Simulation summary

| Crystal | Space group | System | Theory | Remark | Result |
|---|---|---|---|---|---|
| Ru | No. 194 | free-standing 0.43 nm thick (0001) film, 2 atomic layers thick, [11-20] transport direction, T = 300 K | PBEsol on rescaled r²SCAN geometries | not checked against measurements | ballistic-limit G/W 8.81 G₀/nm; G_ballistic/A 1.61 ×10¹⁵ S/m²; specific ballistic conductance (G/A) divided by its bulk value 1.09; electrical conductivity normalized to the bulk value for the same constant relaxation time 0.805 |
| monoclinic ZrO2 | No. 14 | C_O center, charge state +2, S = 1, O site with 3 Zr neighbors at 2.09 Å on average, approximate C1 symmetry | r²SCAN on HSE06 geometries | such values missed their lab check; this charge is never the stable one; the ground state is unsure; not corrected for spin contamination; values under 150 MHz may be the supercell's | ZFS parameter D (spin-spin only) 17012 MHz; absolute value of the rhombic ZFS parameter E (spin-spin part) 113 MHz |
| Al(CH3)Cl* on Al-terminated Al3Ti(110) | - | - | rev-vdW-DF2 | - | nearest-neighbour Al_ads–Ti_surf distance 2.68 Å; nearest-neighbour distance from adsorbate Al to surface Al 2.84 Å; nearest-neighbour Cl_ads–Al_surf distance 2.38 Å; aluminum–carbon bond length in the adsorbate 1.97 Å; carbon–hydrogen bond length in the adsorbate 1.10 Å; aluminum–chlorine bond length in the adsorbate 2.40 Å |
| gaseous PtBr3 | - | name: platinum tribromide | B2GP-PLYP-D3(BJ)//ωB97X-D3(BJ) | not checked against measurements | vertical ionisation energy (VIE) 9.80 eV; IE_ad 9.50 eV; VEA 3.84 eV; adiabatic electron affinity Eea 3.98 eV; anion VDE 4.08 eV |
| gas-phase dissociation PH2(OiPr) → PH(OiPr) + H | - | - | r²SCAN-D4//ωB97X-D3(BJ) | not checked against measurements | bond dissociation energy D_0 3.11 eV |
| gaseous Ta(C9H20N3)(NMe2)4 (C9H20N3 has SMILES CCN=C([N-]C(C)(C)C)N(C)C) | - | from the crystal with space group P21/c, 4 formula units per primitive cell | rev-vdW-DF2 | - | dipole moment μ 1.76 D; lowest harmonic vibrational wavenumber 35 cm^-1; average tantalum–nitrogen bond length 2.122 Å |
| NH2- and H-covered AlN(10-10), each outermost Al bearing one NH2 and each outermost N one H | - | reaction N-AlMe(OiPr)* + NH3 → N-Al(NH2)(OiPr)* + CH4 (co-reactant's ligand exchange; following N-H* + AlMe2(OiPr) → N-AlMe(OiPr)* + CH4; the grafted Al is bonded to one N and one NH2 of the surface), 0.93 nm² surface cell | transition-state theory on r²SCAN+rVV10 | this method missed its lab check on barriers; a lower path may exist | log10 of the rate coefficient in s⁻¹ for crossing the barrier out of the adsorbed state at 300 °C -4.7; log10 of the rate coefficient in s⁻¹ for crossing the barrier out of the adsorbed state at 400 °C -2.0 |
| amorphous AlOF | - | reaction Al* + 3 F* + CO(g) → Al vacancy + AlF3(CO)(g) at a top Al atom (originally bonded to 4 F and 2 O), restructured surface, 1.39 nm² supercell | ωB97M-V//r²SCAN+rVV10 | not checked against measurements; one site of one small amorphous model | overall reaction energy per removed atom 4.78 eV |